Calculated properties

amorphous TiO2 with 4.1 OH per nm², reaction butanal → C4H7O* + H* (as an enolate), 1.46 nm² cell, gas at 10 Pa by transition-state theory on rev-vdW-DF2//r2SCAN+rVV10 (remark: this method missed its lab check on sticking probabilities; one patch of a glass that a learned potential made; with estimated vibrations) => log10(k/s⁻¹) from the adsorbed state at 250 °C 2.8
hydroxylated monoclinic ZrO2(-111), with 4.5 bridging OH per nm², reaction O-H* + HfCp2Me2 → O-Hf(C5H5)Me2* + CpH (HfCp2Me2 = bis(cyclopentadienyl)dimethylhafnium), 1.33 nm² cell, gas at 10 Pa by transition-state theory on optB88-vdW//r2SCAN+rVV10 (remark: r2SCAN+rVV10 missed its lab check on sticking probabilities; a lower path may exist; includes a rearrangement of the surface; with estimated vibrations) => log10(k/s⁻¹) from the adsorbed state at 250 °C 5.1
amorphous SiO2 film surface with an areal OH density of 4.1/nm², reaction [C2H3O2]* + TiCl4 → Cl* + [C2H3O2]TiCl3 at a full inhibitor layer of acetic acid (bound by AcOH + OH* → C2H3O2* + H2O; 3.4 per nm²), less one molecule per cell,, 1.45 nm² surface unit cell, gas-phase pressure of 10 Pa by transition-state theory on HSE06-D3(BJ)//r2SCAN+rVV10 (remark: not checked against measurements; an unconfirmed saddle; one patch of a glass that a learned potential made; the slab has a lower form; with estimated vibrations) => log10(k/s⁻¹) from the adsorbed state at 250 °C -1.6
W (110), bare, reaction Hf(NMe2)4 → C8H23HfN4* + H* (by C-H scission; Hf(NMe2)4 = tetrakis(dimethylamido)hafnium) at a full inhibitor layer of pyrrole (bound by pyrrole → C4H4N* + ½ H2; 4.7 per nm²), 1.48 nm² surface unit cell, gas-phase pressure of 10 Pa by transition-state theory on optB88-vdW//r2SCAN+rVV10 (remark: not checked against measurements; an unconfirmed saddle; with estimated vibrations) => log10(k/s⁻¹) from the adsorbed state at 250 °C -9.8